Calculated properties

* (210) TaBaO$_3$ surface (space group Pm$\bar{3}$m): r2SCAN+rVV10 surface energy 1.58 J/m2
* ZnMnSnO4 (space group P4122), (210) surface: r2SCAN+U surface energy 1.27 J/m2
* (103) Pt$_4$Fe$_5$ surface (space group I4/mmm): r²SCAN surface energy 2.27 J/m2
* (111) UCd$_3$O$_6$ surface (space group P2$_1$/c): r²SCAN surface energy 0.95 J/m2
* (001) Mn$_8$Si$_2$B$_3$ surface (space group Pmmn): r²SCAN surface energy 2.14 J/m2
* (211) Cu$_2$SeBr surface (space group I$\bar{4}$2d): r2SCAN+rVV10 surface energy 0.47 J/m2
* (114) Mg$_4$Te$_3$Se surface (space group P$\bar{4}$m2): r2SCAN+rVV10 surface energy 0.49 J/m2
* W11Al4 (space group P-1), (011) surface: r²SCAN surface energy 2.81 J/m2
* (11$\bar{1}$) SiCCl$_3$F$_3$ surface (space group C2/m): r²SCAN surface energy 0.02 J/m2
* (001) ErSeI surface (space group Pmmn): r2SCAN+D4 surface energy 0.07 J/m2
* LaPd2Ge (space group Pnma), (201) surface: r²SCAN surface energy 1.03 J/m2
* OsSb16Si16Te47 (space group P1), (001) surface: r2SCAN+rVV10 surface energy 0.16 J/m2
* (001) Mo$_2$TeSe$_3$ surface (space group Cmce): r2SCAN+D4 surface energy 0.16 J/m2
* (11$\bar{2}$) W$_2$Y$_5$O$_{12}$ surface (space group C2/m): r2SCAN+U surface energy 1.11 J/m2
* BaMg12Cd3Te16 (space group I-43m), (321) surface: r²SCAN surface energy 0.48 J/m2
* (20$\bar{2}$1) In$_3$Rh$_2$Sc$_3$ surface (space group P$\bar{6}$2m): r²SCAN surface energy 1.25 J/m2
* Al2Ge2O7 (space group C2/c), (110) surface: r²SCAN surface energy 1.28 J/m2
* Ce4Ni3Pt (space group Pmm2), (001) surface: r²SCAN surface energy 0.79 J/m2
* (31$\bar{1}$) Zr$_2$Hf$_2$N$_3$ surface (space group C2/m): r²SCAN surface energy 1.64 J/m2
* Sr3Pd2Cu (space group Pnma), (001) surface: r²SCAN surface energy 0.60 J/m2
* YMgCo2Ni2 (space group Imm2), (103) surface: r²SCAN surface energy 1.75 J/m2
* (112) SnBeAg$_2$Te$_4$ surface (space group I$\bar{4}$2m): r2SCAN+rVV10 surface energy 0.42 J/m2
* Sr2Ag2Al (space group Fdd2), (311) surface: GGA-PBEsol surface energy 0.73 J/m2
* (2$\bar{1}$0) In$_6$Bi$_{17}$AsO$_{36}$ surface (space group P1): r²SCAN (remark: perhaps lowered by a distortion) surface energy 0.39 J/m2
* A15 V3Sb (space group Pm-3n), (111) surface: r²SCAN surface energy 2.31 J/m2
* (100) ZnHg$_7$Rb$_{16}$F$_{32}$ surface (space group Pmmm): r²SCAN surface energy 0.24 J/m2
* V20PtSi4C7 (space group Cmm2), (201) surface: r²SCAN surface energy 2.61 J/m2
* (20$\bar{1}$) Bi$_3$SbS$_6$ surface (space group P2$_1$/m): r²SCAN surface energy 0.20 J/m2
* (211) TlBe$_2$Hf$_2$ surface (space group P4/mbm): r²SCAN surface energy 2.08 J/m2
* K2Cu5Te5 (space group Cmcm), (010) surface: r²SCAN surface energy 0.26 J/m2
* (001) W$_8$Ba$_7$RbO$_{32}$ surface (space group P1): r²SCAN surface energy 0.39 J/m2
* Na2Se2O7 (space group P-1), (001) surface: r2SCAN+rVV10 surface energy 0.35 J/m2